Formula	System	Theory	Remark	¹⁷O NMR quadrupolar coupling parameter C_Q [MHz]	EFG asymmetry parameter η
InGaZnO₄ in a low-density amorphous state at 5.53 g/cm³	O atom (bonded to 1 In, 1 Ga and 1 Zn; 2.73 Å from the defect) at an O vacancy holding one H (charge +1; as H on metal; the missing O was bonded to 3 In and 1 Ga; nearest metals Ga at 1.9 Å, In at 2.2 Å, In at 2.4 Å, In at 2.6 Å and Zn at 3.3 Å)	r²SCAN	such values missed their lab check; a learned potential made the glass; includes a lasting rearrangement of the glass	5.16	0.49